Calculated properties

formula; symmetry; theory; Bader volume averaged over Cs sites [Å3]; Bader volume averaged over Tl sites [Å3]; Bader volume averaged over Ga sites [Å3]; Bader volume averaged over Cl sites [Å3]
CsTlGa2Cl8; R-3; r2SCAN+rVV10; 37.4; 33.3; 11.0; 33.7